Calculated properties

* TaMoCo4 [P-3m1]: DFT (PBEsol) (remark: doubtful: the cells may be in different spin or electronic states, so their differences needn't come from the stated change) Young's modulus (Voigt–Reuss–Hill average) 319.8 GPa